CoPt7 (space group Fm-3m, cubic) (+2% (001) biaxial strain, out-of-plane dimension fixed) was studied in PBEsol+DMFT, where its calculated band gap equals 0.0 eV. Pt3O8 (space group R-3, rhombohedral) (biaxially strained by +2% in the (0001) plane) was studied in DFT-LDA, where its calculated band gap equals 0.0 eV.